PdSbSe [#198], neutral N in an interstitial position, supercell of 24 atoms by GGA-PBEsol => largest shift of a host atom 0.343 Å